{"compound": "Heusler LiAg2Sn", "space_group": "Fm-3m", "method": "r2SCAN", "rms Fermi velocity [10⁵ m/s]": 12.62, "unscreened plasma frequency along a [eV]": 7.25, "unscreened plasma frequency along b [eV]": 7.25, "c-axis plasma frequency [eV]": 7.25}